Computed values

Crystal  Symmetry  Functional  Total magnetic moment per atom [μ_B/atom]
Y₆GaSi₂  Immm  r²SCAN  0.00